Computed values

Formula, Space group, Case, Method, Remark, Result
alpha-PbO2-type GeO₂, -, -, DFT (r2SCAN), doubtful, hole effective mass (harmonic mean over directions) 0.958 mₑ
Cd₈Te₃Se₅, "Cm, monoclinic", -, DFT (r2SCAN), -, computed band gap 0.88 eV
rhombohedral graphite (C), R-3m, "sheet, 1 layer", rev-vdW-DF2, -, cleaving energy 0.36 J/m2
GaS, P63mc, "sheet, 1 layer", PBE+D3(BJ), -, cleaving energy 0.28 J/m2